Calculated properties

DFT (r2SCAN) gives Nb3SnO8 (P2) a R(589 nm) of 24.51 %, an index of refraction at 589 nm of 2.671, an imaginary refractive index (589 nm) of 0.824, an index of refraction at 193 nm of 1.833 and an imaginary refractive index (193 nm) of 1.635.